Calculated properties

| Compound | Space group | System | Theory | net magnetization [Bohr magnetons per atom] |
|---|---|---|---|---|
| MnCoGe | Pnma | (001) surface, 10.5 Å film | r²SCAN | 1.48 |